DFT results

- orthorhombic magnesium silicon nitride, partner: Mg(0001), face: (1 0 0): a learned potential, on a structure that it relaxed and DFT didn't adhesion work with the magnesium (0001) surface predicted by a machine-learned interatomic potential on its own optimized geometry, without DFT optimization 1.32 J m⁻², MLIP wetting ratio with Mg(0001) (MLIP-relaxed structure, no DFT relaxation) 1.02, specific interfacial energy with the (0001) face of magnesium from an ML force field (geometry optimised by the force field rather than DFT) 1.51 J m⁻²
- hexagonal Si2 Te2 Y3 [P-6m2], partner: Mg(0001): a learned potential, on a structure that it relaxed and DFT didn't adhesion work with the magnesium (0001) surface predicted by a machine-learned interatomic potential on its own optimized geometry, without DFT optimization 1.62 J m⁻²
- alpha-NaFeO2-type SrHfN₂, partner: Mg(0001), face: (0 0 1): a learned potential, on a structure that it relaxed and DFT didn't adhesion work with the magnesium (0001) surface predicted by a machine-learned interatomic potential on its own optimized geometry, without DFT optimization 0.58 J m⁻²